dangling bond of Si3≡Si• type near the Si(001)/SiO2 interface (model 3), 0.8 Å into the Si from interface 2, total charge 0, reaction: Si• + H2 → Si-H + H by LC-ωPBE (remark: one path at one site in one model; the end is hardly a minimum; the same calculation in HSE06 missed its lab check) -> reverse barrier 0.04 eV, reaction energy (final less initial state) 0.94 eV
2H-MoSe2 (P63/mmc) with Ta on 12.5% of the Mo sites (2.0×10²¹ cm⁻³), bulk layered crystal, periodic array of neutral dopants, at the undoped r2SCAN+rVV10 lattice, no spin-orbit coupling by TASK on r²SCAN+rVV10 geometries (remark: not checked against measurements) -> shift of the valence band edge on doping (aligned at the host's cores) 0.197 eV, spectral weight kept by the valence band edge 89 %, share of the valence band edge on Ta 9.0 %, spin splitting of the valence band edge (minority minus majority) 0.055 eV, shift of the conduction band edge on doping (aligned at the host's cores) 0.088 eV, spectral weight kept by the conduction band edge 90 %